First-principles data

formula	space group	case	method	remark	result
Cu$_{2}$As	P4/nmm	(100) surface orientation, [010] transport direction, no grain boundaries, purely diffuse surface scattering	r²SCAN + a Boltzmann size-effect model	not checked against measurements; its bulk resistivity comes from a calculation that missed its lab check	square-wire resistivity at 295 K and 5 nm linewidth 28.2 micro-ohm cm; square-wire resistivity at 295 K and 10 nm linewidth 20.1 micro-ohm cm; square-wire resistivity at 295 K and 20 nm linewidth 16.0 micro-ohm cm
a-In–Ga–Zn–O with cation ratio In:Ga:Zn = 5:1:6	-	O atom (neighbours Zn at 1.98 Å (which has 4 O), Zn at 2.00 Å (4 O), In at 2.04 Å (4 O); 3.4 Å from the defect) at interstitial H (charge -1; as H on metal; nearest metals Zn at 1.6 Å, In at 2.0 Å, Zn at 3.0 Å, Ga at 3.1 Å and Zn at 3.2 Å)	LAK on r²SCAN geometries	such values missed their lab check; a learned potential made the glass; usually not the lowest form at this charge	¹⁷O quadrupolar coupling constant C_Q -5.09 MHz; quadrupolar asymmetry 0.64
a-In–Ga–Zn–O with cation ratio In:Ga:Zn = 3:1:2	-	O atom (bonded to 2 In and 1 Ga; 3.13 Å from the defect) at an O vacancy (charge 0; the missing O was bonded to 3 In; nearest metals In at 1.8 Å, In at 1.8 Å, In at 2.1 Å, Ga at 3.6 Å and Zn at 3.7 Å)	HSE06 on r²SCAN geometries	such values missed their lab check; a learned potential made the glass	¹⁷O quadrupolar coupling constant C_Q 5.39 MHz
gas-phase proton-transfer reaction AlH(CH$_{3}$)$_{2}$ + CH$_{3}$OH → AlH(CH$_{3}$O)(CH$_{3}$) + CH$_{4}$	-	-	ωB97X-D3(BJ)	-	internuclear separation of the reacting Al–C bond in the first reactant 1.95 angstrom; MBO(Al–C) for the reacting bond in the first reactant 1.06; Al Hirshfeld charge (first reactant) 0.55 e; length of the reacting H–O bond in the second reactant 0.96 angstrom; Mayer bond order of the reacting H-O bond in the second reactant 0.98
hydroxylated monoclinic ZrO$_{2}$($\bar{1}$11) facet bearing 4.5 bridging OH groups per square nanometer	-	reaction [C4H9S]* + Ru(EtCp)2 → EtCp* + [C4H9S]Ru(EtCp)* (Ru(EtCp)2 = bis(ethylcyclopentadienyl)ruthenium) at a full inhibitor layer of butanethiol (bound by BuSH + OH* → C4H9S* + H2O; 3.0 per nm²), less one molecule per cell,, surface cell area 1.33 nm², p = 10 Pa	transition-state theory on optB88-vdW//r²SCAN+rVV10	not checked against measurements; from a constrained structure, not a true saddle; with estimated vibrations	log10 of the forward rate constant from the adsorbed state (s⁻¹) at 250 °C -6.9
gas-phase reaction Ni(C2H4)(CO)3 → Ni(C2H4)(CO)2 + CO	-	-	r²SCAN-D4//PBE0-D3(BJ)	this method missed its lab check	bond dissociation energy at 298 K (as an enthalpy) 93.1 kJ/mol
reaction Ni(cyclo[CCHCHCHCH])(Cp)* → Ni(Cp)* + cyclo[CCHCHCHCH]* on Ni/Si-terminated NiSi(111)	-	-	harmonic transition-state theory on r²SCAN+rVV10//rev-vdW-DF2	the same calculation in rev-vdW-DF2 missed its lab check on barriers; the saddle has no imaginary mode on a rigid slab	log10 of the rate constant of the forward reaction in s⁻¹ at 200 °C 11.8; log10 of the rate constant of the forward reaction in s⁻¹ at 300 °C 11.9; log10 of the rate constant of the forward reaction in s⁻¹ at 400 °C 12.0; log10 of the reverse rate coefficient in s⁻¹ per surface site at 300 °C, for unit coverages of the reacting species 6.4
HfO$_{2}$:(La,Ta) in the polar Pca2₁ phase, on 6.25% and 6.25% of cation sites respectively	-	(001) film, +2% biaxial strain, one Hf$_{28}$La$_{2}$Ta$_{2}$O$_{64}$ SQS	r²SCAN+rVV10	-	average effective coordination number of La 6.8; mean bond length at La sites 2.390 angstrom; average effective coordination number of Hf 6.5; mean bond length at Hf sites 2.142 angstrom; average effective coordination number of Ta 6.2; mean bond length at Ta sites 2.042 angstrom
copper (Cu)	Fm$\bar{3}$m	Al_Cu–Si_Cu defect pair, supercell of 108 sites, pair distance 4.40 Å, ideal sites 4.37 Å apart, 2 shared host neighbours	DFT (r2SCAN)	-	change in total relaxation volume on association of the two defects -0.3 Å3; max. displacement of a matrix atom 0.03 angstrom; Al Bader charge 1.75 e; d$_{min}$(Al-Cu) 2.53 angstrom; distance of the aluminum atom from its nominal lattice position 0.01 angstrom; Si Bader charge 0.10 e
O vacancy near the interface of Hf$_{0.5}$Zr$_{0.5}$O$_{2}$/SiO$_{2}$ on the Si(001) substrate	-	2.3 Å into the amorphous SiO2 from interface 3, the second interface of SiO2 with Hf0.5Zr0.5O2, at a site bonded to 2 Si	hybrid DFT (HSE06)	one site in one model	M$_{tot}$ (spin) for charge state +1 1 Bohr magnetons; shortest Si···Si separation across the vacancy, charge state +1 5.12 angstrom; largest Hirshfeld-projected spin on any one atom, an Si atom, charge state +1 0.69 Bohr magnetons
a-In–Ga–Zn–O with cation ratio In:Ga:Zn = 2:1:2	-	O atom (bonded to 3 Zn; 3.46 Å from the defect) at an O vacancy holding one H (charge +1; as H on metal; the missing O was bonded to 2 In and 2 Zn; nearest metals In at 2.1 Å, In at 2.3 Å, Zn at 2.5 Å, Zn at 3.1 Å and In at 3.7 Å)	DFT (r2SCAN)	not checked against measurements; a learned potential made the glass; without the cell's charged background, about 0.2 eV higher per unit of positive charge; with the core hole its sign may differ	initial-state ΔBE(O 1s) vs. the O mean in the defect-free film -0.14 eV; initial-state O 1s core-level shift (CLS) from the same atom's binding energy in the pristine structure -0.24 eV
(0001) face of beta-Si$_{3}$N$_{4}$ covered with 6.0 OH and 6.0 NH per nm²	-	ordered monolayer of the silanetriol C12H28O3Si (O-H* + R-Si(OH)3 → O-Si(OH)2R* + H2O, R = dodecyl), packing density 4 molecules/nm², 2 per supercell	rev-vdW-DF2	this kind of calculation missed its lab check; the silanes aren't cross-linked	monolayer thickness d between the uppermost atoms of the uncoated substrate and of the molecules, neglecting H 17.0 angstrom